Calculated properties

formula  system  theory  remark  log10 of the relative uptake rate on Ru(0001) versus SiOCH at 150 °C  log10 of the relative uptake rate on Ru(0001) versus SiOCH at 250 °C  log10 of the relative uptake rate on Ru(0001) versus SiOCH at 350 °C
bare Ru(0001) versus methylated amorphous SiO2 (a model of SiOCH), with 2.8 Si-CH3 and 1.4 OH per nm²  initial uptake of dicarbonyl(cyclopentadienyl)cobalt after the inhibitor bis(dimethylamino)dimethylsilane (100 Pa; a layer with a one-molecule gap in each cell wherever it stays, which leaves SiOCH with none), precursor at 10 Pa  transition-state theory on optB88-vdW//r2SCAN+rVV10 (no better than guessing on published processes)  r2SCAN+rVV10 missed its lab check on sticking probabilities; first steps on ideal surfaces, not a film's selectivity; one patch of a glass that a learned potential made; the slab may have a lower form; this approach missed its lab check on selectivity; uptake on Ru(0001) may be too high  15.0  12.6  11.3